DFT results

PBE predicts that ordered CdS0.75Se0.25 (P-43m) ([110] axis strained uniaxially by -1%) has a hole effective mass (harmonic mean over directions) of 0.249 m0, an E_strained − E_unstrained of 0.514 meV/atom and a σ_uniaxial (tensile > 0) of -0.473 GPa.